DFT results

Formula, Space group, Case, Method, Remark, Result
Ru(acac)3 adsorbed on β-Si3N4(0001) with 6.0 NH2 and 6.0 NH per nm², -, "coverage 0.67 per nm², intact", r2SCAN+rVV10, -, "shortest N-H···O hydrogen bond length, from surface H to acceptor O 2.16 angstrom; largest Δd(Ru-O) on adsorption 0.026 angstrom; largest Δd(C-O) on adsorption 0.016 angstrom; largest Δr(C–C) upon adsorption 0.014 angstrom"
the reaction Sc(Me-amd)3* → Sc(CH3NC(CH3)NCH2)(Me-amd)2* + H* on Al/Sc-terminated Al3Sc(111), -, "Me-amd: N,N'-dimethylacetamidinate", rev-vdW-DF2, this method missed its lab check, activation energy from the adsorbed reactant 0.92 eV; ETS − E(gas-phase reactant) -1.71 eV
"a-Si2N2O slab carrying 1.7 NH2, 3.4 OH and 3.4 NH per nm² of surface", -, "etch step (*NH)2(*O)Si(OH) + HCl(g) → (*NH)(*O)SiCl(OH) + *NH2 (HCl breaking the Si-N back bond), at the Si that starts bonded to O at 1.62, O at 1.66, N at 1.70 and N at 1.73 Å, whose 1.73 Å bond breaks, 1.18 nm² cell", r2SCAN+rVV10, "a proton is already shared or passed in the adsorbed state; one patch of a glass that a learned potential made; one site of one small amorphous model; the surface is metastable, as it has a lower form", zero-point vibrational energy (ZPVE) correction to the pre-reaction adsorption energy 0.11 eV
Ru(0001) (clean surface), -, "full inhibitor layer of ethanol (bound by EtOH → C2H5O* + ½ H2), 1.57 nm² cell, 5.7 molecules per nm²", RPBE//r2SCAN+rVV10, r2SCAN+rVV10 missed its lab check on layers' densities and losses, total reaction energy of the layer divided by its number of molecules 0.30 eV; reaction energy of re-inserting the least stable molecule into the layer 0.84 eV
gaseous SbCl3(SMe2), -, -, PBE0-D3(BJ), -, permanent dipole moment 5.10 D; highest occupied molecular orbital (HOMO) energy -7.15 eV; theoretical HOMO-LUMO separation 5.42 eV; zero point energy 211.5 kJ mol⁻¹; S° at T = 298 K 477 J/(mol K); harmonic frequency of the strongest IR band 329 cm-1
amorphous In-Zn oxide (In:Zn = 1:1), -, "In atom (bonded to 5 O; 3.78 Å from the defect) at an O vacancy holding one H (charge +1; as H on metal; the missing O was bonded to 3 In and 1 Zn; nearest metals Zn at 1.9 Å, In at 2.2 Å, In at 2.6 Å, In at 2.7 Å and Zn at 2.7 Å)", DFT-r2SCAN, "not checked against measurements; a learned potential made the glass; without the cell's charged background, about 0.2 eV higher per unit of positive charge; with the core hole its sign may differ", initial-state ΔBE(In 1s) vs. the In mean in the defect-free film 0.41 eV; change in the atom's initial-state In 1s binding energy on introducing the defect 0.03 eV
ordered Hf0.5Zr0.5O2, Pc, "nitrogen interstitial (N_i), polar orthorhombic phase, Hf and Zr in alternate (001) planes, charge -3, on the O site with 2 Zr at 2.04 to 2.16 Å and 1 Hf at 2.13 Å, atom: O with 1 Hf at 2.07 Å, 3 Zr at 2.12 to 2.67 Å, 1 N at 2.32 Å and 5 O at 2.38 to 2.66 Å, part of the defect", r2SCAN ΔSCF, "such values missed their lab check; metastable, as the same atoms form a lower defect", O 1s XPS chemical shift vs. the mean of all oxygen sites in the defect-free crystal -1.39 eV; initial-state term of ΔEB(O 1s) (reference: mean over O sites in the perfect lattice) -1.22 eV; final-state contribution to the O 1s core-level shift relative to the average over O sites in the perfect crystal -0.17 eV
unimolecular decomposition of AlH(NH2)2(g) to Al(NH2)2(g) and H(g), -, -, ωB97M-V//ωB97X-D3(BJ), not checked against measurements, BDE(0 K) 3.82 eV
"polar Pca2₁ phase of HfO2 with 6.25 cat.% Sr and compensating vacancies on 3.12% of O sites, the Sr filling adjacent cation planes perpendicular to b in turn", -, "stress-free, Hf30Sr2O62 cell, uniform polarization reversal through the tetragonal structure", DFT (LDA), "the same calculation in r2SCAN+rVV10 missed its lab check; the tetragonal structure is no minimum here, so the path may pass by others; real films switch at far lower fields", "forward intrinsic coercive field (maximum-slope estimate from the switching path) 17.2 MV/cm; backward-switching intrinsic Ec, from the steepest gradient of the energy–polarization path 12.0 MV/cm"
the gas-phase dissociative ionization e⁻ + Co(SiH3)(CO) → Co(SiH3) + CO⁺ + 2 e⁻, -, -, PBE0-D3(BJ)//ωB97X-D3(BJ), not checked against measurements, thermochemical threshold at 0 K 15.40 eV
gas-phase reaction Cu(iPr-fmd) → Cu + iPr-fmd, -, "iPr-fmd: N,N'-diisopropylformamidinato", r2SCAN-D4//PBE0-D3(BJ), not checked against measurements, bond dissociation enthalpy (BDE) at 298 K 257.9 kJ mol⁻¹
wurtzite Al0.67Sc0.33N with La on 2.08% of the cation sites, -, "stress-free, one quasi-random Al31Sc16LaN48 cell", DFT-HSE06, the same calculation in r2SCAN+rVV10 missed its lab check, electronic dielectric constant in the basal plane 4.85; high-frequency dielectric constant parallel to the c axis 5.03
organosilicate glass (SiCOH) with two methyl groups to three Si (modelled as Si27C18O45H54), -, "one triplet O2 molecule, at one cell's lowest site, centred 2.67 Å from the nearest atom of the undisturbed glass, closest contact O to H 2.61 Å", rev-vdW-DF2 on r2SCAN+rVV10 geometries, not checked against measurements; the glass is a bond-switching model; the search can miss sites where the gas takes an electron or reacts, E(host + dissolved gas) − E(host) − E(free gas) -0.23 eV
short-circuited WN(0001)/HfO2(001)/WN(0001) capacitor with a polar Pca2_1 film and W-terminated electrodes, -, "8 cation planes thick, NiAs-type WN strained to fit the film, abrupt single-domain model, polarization counted from cubic fluorite", PBEsol on r2SCAN+rVV10 geometries, the same calculation in HSE06 missed its lab check; the electrode is strained by up to 6.7%, conduction-band offset from the electrode Fermi level (P away from the interface) 1.39 eV; Schottky barrier for electrons ΦBn (P toward the contact) 1.77 eV; Schottky barrier for holes ΦBp (P away from the contact) 3.01 eV; hole barrier height for polarization directed toward the interface 2.62 eV
"Ge(001)-(2×1), bare except at the reaction site", -, "reaction BH* → B* + H* (decomposition of an adsorbed fragment; the group's H moves to a surface Ge atom that is two bonds from its site) bridging the two atoms of one dimer (Ge and Ge), 2.56 nm² cell", RPBE//r2SCAN+rVV10, r2SCAN+rVV10 missed its lab check on barriers, activation energy 1.69 eV; energy barrier of the reverse step 1.42 eV
Cu(111) (clean surface), -, "reaction CH3S* + H2O → MeSH + OH* at a full inhibitor layer of methanethiol (bound by MeSH → CH3S* + ½ H2; 6.1 per nm²), 1.48 nm² cell, gas at 10 Pa", transition-state theory on optB88-vdW//r2SCAN+rVV10, r2SCAN+rVV10 missed its lab check on layers' densities and losses; a higher saddle may lie on the way; a lower path may exist, "kB T² d ln k/dT for the reaction from the adsorbed state at 250 °C 0.76 eV; log k (base 10, k in s⁻¹) for the surface reaction from the adsorbed state at 250 °C 2.7; log10 of the rate constant of the reverse reaction in s⁻¹ at 250 °C 12.8; log10 of the reaction probability per impingement at T = 250 °C -9.7"
alpha-GaN, -, "hydrogen–iron complex (H_i–Fe_Ga), charge +1, spin 5/2, about C3v symmetry, nucleus: N with 1 H at 1.01 Å and 3 Ga at 1.95 Å, 3.06 Å from the atom with the most spin", DD-PBE0 on HSE06 geometries, -, a_iso(¹⁴N) 0.30 MHz; nitrogen-14 anisotropic hyperfine parameter (A∥ − a)/2 0.46 MHz; ¹⁴N quadrupole coupling constant e²qQ/h 1.70 MHz; Voronoi atomic spin population ρ 0.023 electrons
amorphous InGaZnO4 cooled from the melt at 270 K/ps, -, "Ga atom (bonded to 4 O; 3.97 Å from the defect) (the higher in coupling of 2 such) at interstitial H (charge -1; as H on metal; nearest metals Zn at 1.6 Å, In at 1.8 Å, Ga at 2.5 Å, Zn at 3.0 Å and In at 3.2 Å)", HSE06 on r2SCAN geometries, such values missed their lab check; a learned potential made the glass; usually not the lowest form at this charge, NQCC C_Q for Ga-71 18.4 MHz
the gas-phase dissociation GaMe2(OtBu) → GaMe(OtBu) + CH3, -, -, B2GP-PLYP-D3(BJ)//ωB97X-D3(BJ), not checked against measurements, BDE(0 K) 3.10 eV
cyclo[CH(SiI3)CHCHCHCH] adsorbed on Ru/Si-terminated CsCl-type RuSi(110), -, -, r2SCAN+rVV10//rev-vdW-DF2, the same calculation in rev-vdW-DF2 missed its lab check, "E_ads (negative if bound) -1.71 eV; energy of formation from HI(g), SiH4(g), CH4(g) and H2(g) 2.78 eV"
cyclo[CH2CH2CH2CH2CH2](ads) → cyclo[CH2CH2CH2CH2CH](ads) + H(ads) on the Si-terminated (111) surface of C54-TiSi2, -, -, harmonic transition-state theory on RPBE//rev-vdW-DF2, -, "log10(k_rev/s⁻¹) at 300 °C, per site at unit coverages 1.1; reactive sticking coefficient at 300 °C (log10) -20.7"
perovskite SrTiO3, -, "(110) film at +1% biaxial strain, space group Cc, pseudocubic axes a ≤ b, single domain at 0 K and fixed strain", r2SCAN+rVV10 with PBEsol's Born charges and ε∞, "this method missed its lab check; seems to include a switch that may be irreversible; the cell is polar, so this may be a frozen ferroelectric's response; its symmetry isn't settled; omits the quantum motion that keeps real SrTiO3 non-polar", "large-signal out-of-plane permittivity over ±1 MV/cm 261; out-of-plane induced polarization at 1 MV/cm (stiffer sense) 14.22 μC/cm2; stored energy density U (E = 1 MV/cm, out of plane, stiffer polarity) 5.30 J/cm³"
bare W(110), -, "ordered monolayer of the phosphonic acid C8H19O3P (R-PO(OH)2 → RPO3H* + ½ H2, R = octyl), 4.04 molecules per nm², 2 per cell", BEEF-vdW on rev-vdW-DF2 geometries, not checked against measurements, "ΔE_rxn per molecule (vs uncoated surface + gas, negative if favourable) -2.69 eV; WF of the uncoated surface 5.07 eV"
bare Rh(111) slab, -, "surface Rh atom (bonded to 9 Rh, and to N of the adsorbate; 0.2 Å above the adsorbate-free surface's top heavy atom; one of 2 alike) beside intact adsorbed SiMe2(NMe2)2, coverage 1.01 per nm²", RPBE ΔSCF on r2SCAN+rVV10 geometries, "its lab check passed, but had no case like this", Fermi-referenced Rh 3d5/2 XPS binding energy calibrated to a single measured peak 307.02 eV; Rh 3d5/2 CLS relative to the substrate component -0.20 eV